DFT results

low-cristobalite SiO<sub>2</sub> (101) facet terminated by single silanols at 4.9/nm², O atom (in C2H5Cl2HfO2; bonded to H, C and Hf) of the adsorbed product of the step O-HfCl3* + glycol → O-HfCl2(OCH2CH2OH)* + HCl (earlier: HfCl4 binds at O-H and loses Cl as HCl), coverage 0.61 per nm² by r2SCAN on r2SCAN+rVV10 geometries (remark: the product may have lower forms) → initial-state Bader charge of O (no core hole) -1.19 e, final-state partial charge on O from Bader analysis, including the charge of the core hole -0.88 e, Bader electrons gained by the adsorbate upon core-hole creation (overestimates the charge transfer) 0.13
short-circuited SrVO<sub>3</sub>(001)/Hf<sub>0.5</sub>Zr<sub>0.5</sub>O<sub>2</sub>(001)/SrVO<sub>3</sub>(001) capacitor with a polar Pca2_1 film and SrO-terminated electrodes, 8 cation planes thick, ordered alloy, cubic perovskite SrVO3 strained to fit the film, abrupt single-domain model, polarization counted from cubic fluorite, planes counted from the interface that the polarization points away from by r2SCAN+rVV10 (remark: not checked against measurements; the electrode is strained by up to 6.8%) → LDOS at E<sub>F</sub> (cation plane 7) 0.00025 per eV per cation, LDOS at E<sub>F</sub> (cation plane 8) 0.0083 per eV per cation
reaction Ru(chd)(CO)2* → Ru(CO)2* + chd* on Ru(10-15), chd: 1,3-cyclohexadiene by r2SCAN+rVV10//rev-vdW-DF2 (remark: this method puts whole depositions too far uphill) → reaction energy relative to isolated adsorbed species, without coadsorbate interactions -0.23 eV
VSi<sub>2</sub> (vanadium disilicide) in P6<sub>2</sub>22, #180, (10-13) surface, outer planes as cut: Si2/V/Si2/Si at depths of 0.0/0.3/0.6/0.9 Å by r2SCAN+rVV10//rev-vdW-DF2 (remark: not checked against measurements) → specific surface energy (at mid-range chemical potentials) 2.7 J/m2
orthorhombic Pca2_1 HfO<sub>2</sub> with Gd and Ti on 6.25% and 3.12% of the cation sites and compensating V_O on 1.56% of the O sites, stress-free, one quasi-random Hf29Gd2TiO63 cell, uniform polarization reversal with the polar and spacer layers swapping roles by r²SCAN (remark: not checked against measurements; another path to the same state is lower) → polarization switching barrier 61.1 meV per formula unit
wurtzite GaN with In on 41.7% of the cation sites, stress-free, one quasi-random Ga28In20N48 cell, uniform polarization reversal through the layered hexagonal structure by PBEsol (remark: the same calculation in r2SCAN+rVV10 missed its lab check; real films switch at far lower fields) → ideal coercive field from the steepest point of the switching energy profile, forward 34.8 MV/cm, intrinsic coercive field from the maximum slope of the switching path, backward 35.0 MV/cm
Si(001) surface with a 2×1 surface unit cell and H termination, reaction H* + H* → H2(g) (recombinative desorption) at the two atoms of one dimer (Ge-H and Ge-H), 2.36 nm² cell by r2SCAN+rVV10 → ZPE correction to E<sub>a</sub> -0.12 eV, ZPE(separated products) − ZPE(initial state) -0.14 eV
Pd in Fm-3m, O trapped at a vacancy, O next to 3 Pd, including the vacancy's formation, O taken from H2O with release of H2 by r²SCAN (remark: not checked against measurements; run without spin, though r2SCAN would give the crystal moments) → heat of solution without zero-point correction 3.45 eV, ZPE-corrected solution energy 3.22 eV
isolated neutral Sr–Bi diatomic system, lowest electronic state found, classical scattering by the repulsive part of the potential, by centre-of-mass energy by scalar-relativistic LDA (remark: not checked against measurements) → momentum-transfer cross section at 100 eV 5.89 Å², momentum-transfer cross section at 300 eV 3.68 Å², momentum-transfer cross section at 1000 eV 2.06 Å², momentum-transfer cross section at 3000 eV 1.13 Å²
zinc-blende indium(III) arsenide in F-43m, #216, Li on the In site (LiIn), charge -2 by PBEsol (remark: the host's gap nearly or wholly closes in this functional) → radial force constant k<sub>r</sub> between Li and each of its 4 nearest As neighbours 2.6 eV/Å²
TiAl<sub>3</sub> (titanium trialuminide) in I4/mmm, #139, interstitial B diffusion, in the fastest direction, within the (001) plane by PBEsol + harmonic transition-state theory on rescaled r2SCAN geometries and vibrations (remark: not checked against measurements) → log₁₀ D (D in m²/s) at 100 °C -23.7, log₁₀ D (D in m²/s) at 400 °C -15.9, log₁₀ D (D in m²/s) at 800 °C -12.3, apparent activation energy of the diffusion coefficient at 400 °C 1.29 eV, log₁₀[D₀/(m² s⁻¹)] at 400 °C -6.3
Y substituting for Hf paired with an O vacancy at the 180° domain wall on (010) in polar orthorhombic (Pca2₁) HfO<sub>2</sub>, with the tetragonal pattern reversed and the polar layers in register, which is locally Pbca, charge +1, defect at (0, 0, 0) and (-0.25, -0.25, -0.25) of the non-polar parent's cell, 3-fold O site, one defect per 53 Å² of wall by PBEsol on r2SCAN+rVV10 geometries (remark: not checked against measurements; uncorrected for its images' field, which can attract the wall) → defect binding energy at the domain wall, where positive values favour binding -0.012 eV, absolute domain-to-domain energy difference of the defect 0.579 eV